Calculated properties

[r2SCAN+rVV10] C₂₈H₁₈Br₄CuF₂N₂O₂ in C2, #5: unsigned quadrupole coupling constant (QCC) of Cu = 42.7 MHz, maximum copper nuclear quadrupole resonance (NQR) frequency = 23.6 MHz, principal EFG component V_zz at the O site = 12.1 ×10²¹ V/m², quadrupole asymmetry parameter for oxygen = 0.60, unsigned quadrupole coupling constant (QCC) of O = 7.50 MHz, maximum oxygen nuclear quadrupole resonance (NQR) frequency = 2.12 MHz